| Formula | Space group | Functional | Average QTAIM charge of C [e] | Average QTAIM charge of H [e] | Average QTAIM charge of O [e] | Average QTAIM charge of N [e] |
|---|---|---|---|---|---|---|
| C10H15N3O2 | P2/c | r2SCAN+rVV10 | 0.21 | 0.09 | -0.56 | -0.79 |